{"compound": "m-hafnium oxide", "system": "S–Cu defect pair (S_O–Cu_i), charge 0, spin 1/2, on the O site with 3 Hf at a mean 2.08 Å, about C1 symmetry, nucleus: O with 1 Cu at 1.98 Å and 3 Hf at 2.10 to 2.18 Å, 1.98 Å from the atom with the most spin", "method": "PBEsol on HSE06 geometries", "remark": "this charge is never the stable one", "isotropic ¹⁷O hyperfine coupling a [MHz]": -22.5, "axial ¹⁷O hyperfine coupling b (A∥ = a + 2b) [MHz]": -9.26, "quadrupole coupling eQVzz/h of ¹⁷O [MHz]": -2.10, "net spin on the atom (in its Voronoi cell) [electrons]": 0.061}